Calculated properties

PBE+D3(BJ) predicts that an atomically thin sheet of SnSTe (Pm) (1 monolayer) has a mean distance to the nearest neighbour of 2.724 Å, a height between the outermost atoms of 9.744 Å, a lattice constant a of 3.835 Å and a lattice constant b of 6.726 Å.

LDA gives intermetallic W₃Mn(0001) (R3̄m) (t_film = 3.6 Å) a mean distance to the nearest neighbour of 2.335 Å, a distance between the film's outermost nuclei of 2.116 Å and a shortest distance between two atoms of 2.116 Å.

PBE+D3(BJ) predicts that an atomically thin sheet of magnesium thioaluminate (MgAl₂S₄) (R3̄m) (1 monolayer) has a mean distance to the nearest neighbour of 2.260 Å, a height between the outermost atoms of 9.017 Å and a lattice constant a of 3.667 Å.

PBE predicts that β-lithium aluminide(110) (Fd3̄m) (t_film = 20.2 Å) has a mean distance to the nearest neighbour of 2.733 Å, a distance between the film's outermost nuclei of 18.37 Å and a shortest distance between two atoms of 2.665 Å.

PBE gives tetragonal zircon bismuth vanadate(110) (t_film = 10.5 Å) a mean distance to the nearest neighbour of 1.821 Å, a distance between the film's outermost nuclei of 9.803 Å and a shortest distance between two atoms of 1.673 Å.

PBE predicts that the (100) surface of LaSbTe (P4/nmm) (8.8 Å film) has a mean distance to the nearest neighbour of 3.073 Å, a distance between the film's outermost nuclei of 7.349 Å and a shortest distance between two atoms of 2.961 Å.

PBEsol gives the (101̄0) facet of scandium indium nitride Sc₂InN₃ (P3̄m1) (t_film = 11.2 Å) a mean distance to the nearest neighbour of 2.122 Å, a distance between the film's outermost nuclei of 10.07 Å and a shortest distance between two atoms of 1.991 Å.

PBEsol gives 2H delafossite copper indium oxide(112̄0) (t_film = 6.6 Å) a mean distance to the nearest neighbour of 1.892 Å, a distance between the film's outermost nuclei of 5.024 Å and a shortest distance between two atoms of 1.812 Å.

PBE+D3(BJ) predicts that an atomically thin sheet of nickel niobium sulfide NiNb₂S₅ (Cmcm) (2 monolayers) has a mean distance to the nearest neighbour of 2.335 Å, a height between the outermost atoms of 10.03 Å and a mean spacing of the layers of 5.983 Å.

PBE predicts that the (100) surface of MoRuN2 (Pnnm) (4.9 Å film) has a mean distance to the nearest neighbour of 2.070 Å, a distance between the film's outermost nuclei of 3.684 Å and a shortest distance between two atoms of 2.066 Å.

PBEsol gives the (110) surface of TiNbSi4 (F222) (4.1 Å film) a mean distance to the nearest neighbour of 2.485 Å, a distance between the film's outermost nuclei of 2.269 Å and a shortest distance between two atoms of 2.451 Å.

PBE predicts that Cd₃Mg₃S₃Te₂Se(101̄0) (P31m) (t_film = 13.0 Å) has a mean distance to the nearest neighbour of 2.527 Å, a distance between the film's outermost nuclei of 11.73 Å and a shortest distance between two atoms of 2.383 Å.

PBEsol predicts that the (112̄0) facet of scandium zinc indium oxide ScZnInO₄ (R3m) (t_film = 6.8 Å) has a mean distance to the nearest neighbour of 1.971 Å, a distance between the film's outermost nuclei of 5.258 Å and a shortest distance between two atoms of 1.880 Å.

PBE predicts that intermetallic NiFe(101̄0) (R3̄m) (t_film = 5.8 Å) has a mean distance to the nearest neighbour of 2.449 Å, a distance between the film's outermost nuclei of 4.885 Å and a shortest distance between two atoms of 2.433 Å.

PBEsol predicts that the (11-20) surface of Ti2SiGe (P-6m2) (3.5 Å film) has a mean distance to the nearest neighbour of 2.482 Å, a distance between the film's outermost nuclei of 2.035 Å and a shortest distance between two atoms of 2.470 Å.

LDA predicts that orthorhombic tungsten phosphide(100) (t_film = 5.7 Å) has a mean distance to the nearest neighbour of 2.414 Å, a distance between the film's outermost nuclei of 4.561 Å and a shortest distance between two atoms of 2.362 Å.

PBE predicts that the (110) facet of chromium iron cobalt silicide CrFeCoSi (F4̄3m) (t_film = 8.0 Å) (remark: doubtful) has a mean distance to the nearest neighbour of 2.392 Å, a distance between the film's outermost nuclei of 6.192 Å and a shortest distance between two atoms of 2.358 Å.

PBE predicts that the (112̄0) facet of magnesium zinc telluride MgZnTe₂ (P3m1) (t_film = 6.7 Å) has a mean distance to the nearest neighbour of 2.678 Å, a distance between the film's outermost nuclei of 4.998 Å and a shortest distance between two atoms of 2.601 Å.

PBEsol gives a (110)-oriented slab of potassium fluoride (KF) (around 11 angstroms thick, outermost potassium swapped out for sodium) a mean distance to the nearest neighbour of 2.443 Å, a height between the outermost atoms of 8.839 Å and a distance from a replaced site to the nearest atom of the rest of the film of 2.280 Å.

PBEsol gives AlGa₂SbAs₂(112̄0) (P3m1) (t_film = 8.3 Å) a mean distance to the nearest neighbour of 2.481 Å, a distance between the film's outermost nuclei of 7.274 Å and a shortest distance between two atoms of 2.430 Å.

PBE gives intermetallic TaNbRu₂(110) (P4/mmm) (t_film = 4.3 Å) a mean distance to the nearest neighbour of 2.617 Å, a distance between the film's outermost nuclei of 2.126 Å and a shortest distance between two atoms of 2.605 Å.

PBE predicts that the (110) surface of Li3Sb (Fm-3m) (18.5 Å film) has a mean distance to the nearest neighbour of 2.762 Å, a distance between the film's outermost nuclei of 16.48 Å and a shortest distance between two atoms of 2.677 Å.

PBEsol predicts that the (001) facet of titanium niobium nitride Ti₄NbN₅ (Immm) (t_film = 7.5 Å) has a mean distance to the nearest neighbour of 2.007 Å, a distance between the film's outermost nuclei of 5.956 Å and a shortest distance between two atoms of 1.960 Å.

PBEsol predicts that the (112̄0) facet of scandium aluminum nitride ScAlN₂ (R3̄m) (t_film = 9.1 Å) has a mean distance to the nearest neighbour of 1.993 Å, a distance between the film's outermost nuclei of 7.675 Å and a shortest distance between two atoms of 1.914 Å.